DFT results

| formula | symmetry | system | theory | remark | initial slope dρ_H/dB of the ordinary Hall resistivity for B ∥ a at 295 K (negative if electron-like) [×10⁻¹⁰ m³/C] | weak-field ordinary Hall constant at 295 K for a c-axis field (positive if hole-like) [×10⁻¹⁰ m³/C] | orientation-averaged normal Hall coefficient at 295 K (low field, negative for n-type conduction) [×10⁻¹⁰ m³/C] |
|---|---|---|---|---|---|---|---|
| LaAl4 | I4/mmm | r2SCAN structure | r2SCAN with spin–orbit coupling + Boltzmann transport with a constant mean free path | the same calculation in r2SCAN missed its lab check | 2.17 | 4.33 | 2.89 |